holmium nickel borocarbide in I4/mmm, No. 139, (112)-oriented surface, B termination above HoNi2C
functional: r²SCAN
tensile surface stress averaged over directions: 1.9 N/m

fergusonite lanthanum niobate in C2/c, No. 15, (110)-oriented surface, La termination above O
functional: r²SCAN
tensile surface stress averaged over directions: 1.2 N/m

IST in Immm, No. 71, (001)-oriented surface, half a plane of InSb termination above In
functional: r²SCAN+rVV10
tensile surface stress averaged over directions: 0.2 N/m

MnCo3Ga2 in P-3m1, No. 164, (10-10)-oriented surface, MnCo2Ga termination above Co2Ga2
functional: r²SCAN
tensile surface stress averaged over directions: 1.1 N/m

Y3Se4 in C2/m, No. 12, (001)-oriented surface, Se termination above Y
functional: r²SCAN+rVV10
tensile surface stress averaged over directions: 0.1 N/m

cotunnite-type calcium hydride, (101)-oriented surface, CaH termination above H
functional: r²SCAN
tensile surface stress averaged over directions: -0.2 N/m

hexagonal Mn3Ge, (10-11)-oriented surface, 2 Mn termination above MnGe
functional: r²SCAN
tensile surface stress averaged over directions: 0.4 N/m

Y3Co2 in Pnnm, (110) surface, ending in Y over Y
functional: r²SCAN
tensile surface stress averaged over directions: 1.1 N/m

C6H2Cl3OTl in C2/c, No. 15, (001)-oriented surface, H termination above Cl
functional: r²SCAN+rVV10
tensile surface stress averaged over directions: 0.1 N/m

NiPt3B2 in C2/m, (010) surface, ending in NiPt3B2 over NiPt3B2
functional: r²SCAN
tensile surface stress averaged over directions: 2.2 N/m

Ti2TlC MAX phase, (0001)-oriented surface, half a plane of Tl termination above Ti
functional: r²SCAN
tensile surface stress averaged over directions: 3.3 N/m

hexagonal hafnium diboride, (10-10)-oriented surface, half a plane of Hf termination above B
functional: r²SCAN
tensile surface stress averaged over directions: 2.1 N/m